DFT results

When BaNdMn2O5 in P4/mmm is calculated with r2SCAN+U, the quadrupole coupling size (Mn) is 1.43 MHz and the highest NQR line (Mn) is 0.428 MHz.

We ran r2SCAN+U on orthorhombic Cs2O3Pu in Cmc21 and found that its mean Bader basin volume (Cs) is 35.1 Å³, its mean Bader basin volume (Pu) is 19.0 Å³ and its mean Bader basin volume (O) is 18.1 Å³.

We ran r2SCAN on orthorhombic Ir2RhV in Amm2 and found that its colour CIELAB (L*) is 86, its colour CIELAB (a*) is 0.00, its colour CIELAB (b*) is -2 and its colour CIELAB (C*) is 2.

When tetragonal Ag2LaMg9 in I41/amd is calculated with r2SCAN, the interband ε2 (0.5 eV) is 100, the interband ε2 (0.75 eV) is 75, the interband ε2 (1 eV) is 57, the interband ε2 (1.25 eV) is 43, the interband ε2 (1.5 eV) is 37 and the interband ε2 (2 eV) is 15.

When cubic GaIrMgNi in F-43m is calculated with r2SCAN, the energy of formation is -0.42 eV/atom.

We ran r2SCAN on monoclinic In6Sn5 in C2/m and found that its nearest neighbours (In–Sn) is 3.03 Å and its nearest neighbours (Sn–Sn) is 3.16 Å.

We ran r2SCAN+rVV10 shifted to the HSE06 gap on FrCeZnTe3 in Cmcm and found that its calculated onset above band gap is 0.95 eV, its onset of direct absorption at 10 per μm is 3.48 eV, its direct absorption at 589 nm is 0.00 per μm and its efficiency of an ideal solar cell 0.5 μm thick by direct absorption is 5.2 %.

We ran r2SCAN on orthorhombic Mg4Pt4Sr3 in Immm and found that its nearest neighbours (Mg–Pt) is 2.75 Å and its nearest neighbours (Sr–Pt) is 3.13 Å.

We ran r2SCAN on NbMnB2 in Pnma and found that its elastic constant (C11) is 503 GPa, its elastic constant (C12) is 137 GPa, its elastic constant (C13) is 113 GPa, its elastic constant (C22) is 501 GPa, its elastic constant (C23) is 141 GPa and its elastic constant (C33) is 505 GPa.

When orthorhombic CoLi3Na2O4 in Pnnm is calculated with r2SCAN+U, the hole mass (along c) is 7.6 m_e.

We ran r2SCAN+rVV10 on rhombohedral CsCmTe2 in R-3m and found that its electron mass (in the ab plane) is 0.47 m_e and its electron mass (along c) is 0.74 m_e.

We ran r2SCAN on Cu2As2O7 in C2/c and found that its bulk modulus is 77 GPa.

We ran r2SCAN on ScMgIr2 in Fm-3m and found that its unscreened plasma energy of free electrons is 7.18 eV, its lowest plasmon is 12.27 eV, its plasmonic quality −ε1/ε2 at 633 nm is 0.49, its sunlight absorbed by an opaque piece is 36 %, its daylight through a 10 nm film is 35 % and its mean interband ε2 from 800 to 2500 nm is 11.

When Cu2GeTe2 in C2/c is calculated with r2SCAN+rVV10, the nearest neighbours (Cu–Cu) is 2.49 Å, the nearest neighbours (Cu–Te) is 2.55 Å and the nearest neighbours (Cu–Ge) is 2.61 Å.

When BaSr2AlO in P4/mmm is calculated with r2SCAN+rVV10, the resistivity times mean free path along worst axis is 62.5 ×10⁻¹⁶ Ω m².

When tetragonal IrNiSi2Sr in I-4m2 is calculated with r2SCAN, the density is 7.56 g/cm³.